Simulation summary

Q: What does DFT-r2SCAN give for a (041)-oriented surface of samarium rhodium germanide Sm3Rh2Ge3 (No. 63)?
A: The surface energy is 1.10 J/m^2.

Task: estimate the r2SCAN+U result for ZnMn15O4F24 (Cm) (remark: the magnetic order is undecided).
Answer: largest local moment 4.22 μB, μ_0M_s 0.11 T and energy of the lowest non-ferromagnetic order relative to the ferromagnetic state -22 meV per magnetic atom

Task: estimate the DFT-HSE06 result for orthorhombic perovskite NaTaO3 (No. 62).
Answer: net spin moment 0.00 μ_B/atom

Task: estimate the r2SCAN+rVV10 result for H6 O6 Rb2 Sn1 (No. 148).
Answer: Raman efficiency of the most intense line above 50 cm⁻¹ 162.5 10⁻⁹ per cm and steradian, Raman efficiency summed over all non-longitudinal modes above 50 cm⁻¹ 481.4 10⁻⁹ per cm and steradian, fraction of the total integrated Raman intensity in the strongest peak 34 % and maximum zone-center phonon frequency without the nonanalytic correction 3549 1/cm